MgCdSn2O6 [R3], neutral Cd vacancy, 40-atom cell / DFT (PBE) / total spin moment per cell 1.998 μ_B / highest spin magnetic moment among all atomic sites 0.281 μ_B
Hf1 O2 [#61], substitutional N on the O site (4-fold site), substituted fraction x = 1/32 / DFT (PBEsol) / total spin moment per cell 1 μ_B / highest spin magnetic moment among all atomic sites 0.484 μ_B
HfZrGe2O8 [I-4], Ga substituting for Ge (site 1 of 2), 1 in 4 / DFT (PBEsol) / total spin moment per cell 0.998 μ_B / highest spin magnetic moment among all atomic sites 0.114 μ_B
chalcopyrite MgSiAs2 [#122], neutral Mg-on-Si antisite, 32-site supercell / SCAN (remark: doubtful) / total spin moment per cell 1.907 μ_B
Mo1 Te4 W1 [#187], substitutional In on the Mo site, substituted fraction x = 1/4 / rev-vdW-DF2 (remark: doubtful) / total spin moment per cell 0.127 μ_B / highest spin magnetic moment among all atomic sites 0.069 μ_B
Mg2HgZnO4 [Amm2], neutral Zn vacancy, 32-atom cell / DFT (PBE) / total spin moment per cell 2 μ_B / highest spin magnetic moment among all atomic sites 0.294 μ_B
cubic perovskite SrTiO3, neutral H interstitial, 40-site supercell / PBE+U / total spin moment per cell 1 μ_B / highest spin magnetic moment among all atomic sites 0.319 μ_B
Cs2HgO2 [I4/mmm], neutral Cs vacancy, under -2% of biaxial strain in the (001) plane, 25-atom cell / DFT (PBE) / total spin moment per cell 1 μ_B / highest spin magnetic moment among all atomic sites 0.091 μ_B
NiAs-type MgS [P63/mmc], Ag substituting for Mg, 1 in 18 / DFT (PBE) (remark: doubtful) / total spin moment per cell 0.992 μ_B / highest spin magnetic moment among all atomic sites 0.222 μ_B
PbF2 [R-3m], Bi substituting for Pb, under -3% of biaxial strain in the (111) plane, 25% Bi / DFT (PBE) / total spin moment per cell 0.994 μ_B / highest spin magnetic moment among all atomic sites 0.397 μ_B
Hf1 O8 Ti2 Zr1 [#6], substitutional N on the O site (site 7 of 8), substituted fraction x = 1/16 / RPBE / total spin moment per cell 1.001 μ_B / highest spin magnetic moment among all atomic sites 0.529 μ_B
Al3 As1 Ga1 P3 [#8], neutral vacant P site (next to 2 Al and 2 Ga), 32-atom supercell, -1% in-plane biaxial strain, (001)-oriented in the ordered crystal's frame / PW91 (remark: doubtful) / total spin moment per cell 0.190 μ_B / highest spin magnetic moment among all atomic sites 0.019 μ_B
S7 Se1 W4 [#156], neutral vacant W site (site 1 of 4), 48-site supercell / DFT (PBE) (remark: doubtful) / total spin moment per cell 0.000 μ_B
Br2 Cl3 Cs3 I1 Rb3 [#35], substitutional S on the Br site, substituted fraction x = 1/6 / DFT (PBEsol) / total spin moment per cell 1 μ_B
Al2 In1 N3 [#8], neutral vacant Al site (site 2 of 4), 36-site supercell / revTPSS / total spin moment per cell 3 μ_B / highest spin magnetic moment among all atomic sites 0.457 μ_B
NaAlSi2O6 jadeite, neutral vacant Si site, 40-site supercell / RPBE / total spin moment per cell 3.998 μ_B / highest spin magnetic moment among all atomic sites 0.966 μ_B